Computed values

With GGA-PBEsol, we obtain for polar orthorhombic ZrO2 (+3% biaxial strain parallel to (100), zero out-of-plane strain) (remark: doubtful) a CBM effective mass of 1.77 mₑ.
Calculations on Li2PbTiO4 (space group I-4m2) with GGA-PBE yield a cell parameter a of 4.116 Å, a unit-cell parameter c of 12.00 Å, a crystal density of 5.438 g/cm³ and an average nearest-neighbor distance of 2.088 Å.